DFT results

With DFT-PBEsol, we obtain for NaKS (F-43m, #216) a m<sub>e</sub>* of 0.32 m₀.
Calculations on Li<sub>2</sub>BeSnSe<sub>4</sub> (I-4, #82) with DFT-r2SCAN (remark: doubtful) yield a m<sub>e</sub>* of 0.36 m₀.
With r²SCAN+D3(BJ), we obtain for Hf<sub>2</sub>Se<sub>4</sub>I<sub>3</sub>Br (P1, #1) a m<sub>e</sub>* of 0.73 m₀.
With DFT-PBEsol, we obtain for CdHg2MgTe4 (I-4) a m<sub>e</sub>* of 0.04 m₀.
With DFT-r2SCAN, we obtain for K<sub>2</sub>AgSbO<sub>4</sub> (I-4, #82) a m<sub>e</sub>* of 0.42 m₀.
With DFT-r2SCAN, we obtain for GaAsO<sub>4</sub> (I-4, #82) a m<sub>e</sub>* of 0.50 m₀.
With DFT-r2SCAN, we obtain for Sr<sub>2</sub>Pb<sub>4</sub>Sb<sub>3</sub>As (Cm, #8) (remark: doubtful) a m<sub>e</sub>* of 0.24 m₀.
With DFT-PBEsol, we obtain for HgCd<sub>4</sub>SSe<sub>4</sub> (Imm2, #44) (remark: doubtful: the gap is so narrow that the bands may be inverted) a m<sub>e</sub>* of 0.03 m₀.
Calculations on tetragonal KRb3Sr4Bi3As (I4mm, No. 107) with DFT-r2SCAN yield a m<sub>e</sub>* of 0.20 m₀.
Calculations on ScSn<sub>3</sub>C<sub>3</sub>N (Pm, #6) with TASK yield a m<sub>e</sub>* of 0.21 m₀.
Calculations on SrCaBiI (R3m, #160) with DFT-r2SCAN yield a m<sub>e</sub>* of 0.40 m₀.
With TM, we obtain for Rb<sub>2</sub>NaNbO<sub>4</sub> (I-42m, #121) a m<sub>e</sub>* of 0.63 m₀.
Calculations on Na<sub>4</sub>Sn<sub>2</sub>Se<sub>3</sub>STe<sub>2</sub> (P1, #1) with DFT-r2SCAN yield a m<sub>e</sub>* of 0.43 m₀.
Calculations on BaCdAsH (P4/nmm, #129) with DFT-HSE06 yield a m<sub>e</sub>* of 0.24 m₀.
With DFT-PBEsol, we obtain for Ba<sub>2</sub>AuO<sub>2</sub>Cl (R-3m, #166) a m<sub>e</sub>* of 0.66 m₀.
Calculations on Pb<sub>3</sub>CdSe<sub>2</sub>Te<sub>2</sub> (R-3m, #166) with HSE03 yield a m<sub>e</sub>* of 0.16 m₀.